The (211) facet of Si2BP (I-42d) was studied in r²SCAN (remark: may be polar), where its surface energy equals 1.80 J/m2.
The (100) facet of ytterbium dodecaboride (YbB12) (Fm-3m) was studied in r2SCAN+rVV10, where its surface energy equals 2.88 J/m2.
Within r²SCAN, the (110) facet of ZnIn2GeN4 (Pmn21) is found to have a surface energy of 1.42 J/m2.
Within r2SCAN+rVV10, the (0001) facet of Ge2Te3 (P-31m) is found to have a surface energy of 0.18 J/m2.
The (100) facet of calcium ferrite-type strontium scandate was studied in r²SCAN, where its surface energy equals 1.21 J/m2.
The (11-1) facet of Ag2In2TeSe3 (C2) was studied in r²SCAN, where its surface energy equals 0.32 J/m2.
Within r²SCAN, the (111) facet of lithium tetracyanoborate (LiBC4N4) (P-43m) (remark: may be polar) is found to have a surface energy of 0.39 J/m2.
The (102) surface of ZrCuSiAs-type LaZnAsO (P4/nmm) was studied in r2SCAN+rVV10, where its surface energy equals 0.85 J/m2.
Within r²SCAN, the (102) facet of lead titanate (PbTiO3) (Amm2) is found to have a surface energy of 0.95 J/m2.
The (130) facet of Sc4AsS2 (Cmcm) was studied in r2SCAN+rVV10, where its surface energy equals 1.08 J/m2.
The (102) facet of Mn3Co2RhAs3 (Amm2) was studied in r²SCAN, where its surface energy equals 1.13 J/m2.
The (001) facet of Hf3Te2 (I4/mmm) was studied in r2SCAN+D4, where its surface energy equals 0.17 J/m2.
The (111) facet of RuGa3 (P42/mnm) was studied in r²SCAN, where its surface energy equals 1.39 J/m2.
The (11-20) facet of Fe2Co2Ge (R-3m) was studied in r²SCAN, where its surface energy equals 2.00 J/m2.
The (331) facet of Lu6Al2C (Fm-3m) was studied in r2SCAN+rVV10, where its surface energy equals 1.57 J/m2.
Within r2SCAN+rVV10, the (0001) facet of Ga2CrTe4 (P-3m1) is found to have a surface energy of 0.15 J/m2.
The (100) surface of Er2MgSe4 (Fd-3m) was studied in r2SCAN+rVV10, where its surface energy equals 0.67 J/m2.
The (310) surface of Fe3Al2Ge (C2/m) was studied in r2SCAN+rVV10, where its surface energy equals 1.54 J/m2.
Within r²SCAN, the (110) facet of DyCu5Ga7 (Imm2) is found to have a surface energy of 1.04 J/m2.
The (111) facet of Ti2Be2Ga (P4/mbm) was studied in r²SCAN, where its surface energy equals 2.44 J/m2.
Within r²SCAN, the (010) surface of TiTa3Nb2 (Cmmm) is found to have a surface energy of 2.30 J/m2.
Within r²SCAN, the (101) facet of Ca7V3N9 (P21/m) is found to have a surface energy of 0.91 J/m2.
The (0001) facet of TmNi3Ga2 (P6/mmm) (spin-unpolarized) was studied in r²SCAN, where its surface energy equals 1.81 J/m2.
The (111) facet of In2Ti2O7 (C2/m) was studied in r²SCAN, where its surface energy equals 1.07 J/m2.
The (11-2) facet of Cd4GeSe6 (Cc) was studied in r2SCAN+rVV10, where its surface energy equals 0.49 J/m2.
Within r2SCAN+rVV10, the (10-11) facet of Sc4AlN3 (P63/mmc) is found to have a surface energy of 1.85 J/m2.
Within r2SCAN+rVV10, the (100) surface of KAgHfTe3 (P21/m) is found to have a surface energy of 0.43 J/m2.
The (20-21) facet of Zr2RuGa3 (P63/mmc) was studied in r2SCAN+rVV10, where its surface energy equals 1.92 J/m2.
The (100) surface of CaSmGa (Pnma) was studied in r²SCAN, where its surface energy equals 0.95 J/m2.
Within r²SCAN, the (01-11) facet of trigonal rubidium hexafluorogermanate is found to have a surface energy of 0.22 J/m2.
The (001) facet of Ag2CdSiSe4 (I-42m) was studied in r2SCAN+rVV10 (remark: may be polar), where its surface energy equals 1.10 J/m2.
Within r2SCAN+rVV10, the (100) facet of CaTlBi2 (P4/mmm) is found to have a surface energy of 0.51 J/m2.